According to LAK, tetragonal Fe<sub>2</sub>CoNi (No. 123) has a net magnetization of 2.2 μB per atom.

At the GFN1-xTB (tight binding) level, monoclinic Sn<sub>4</sub>GeSi<sub>7</sub> (No. 8) (+2% uniaxial strain along [010], other dimensions held) shows a uniaxial tensile stress (negative in compression) of 1.768 GPa.

According to DFT (LDA), orthorhombic Al<sub>3</sub>As<sub>2</sub>Sb (No. 44) has an E<sub>form</sub> of -0.4 eV atom⁻¹.

According to PET-OMat-S (machine-learned potential), δ-TiH2 (Fm-3m) (-0.75% biaxial strain in the (110) plane) has a lowest q = 0 optical phonon frequency ν<sub>opt</sub> (minus sign if imaginary) of 1069 cm⁻¹.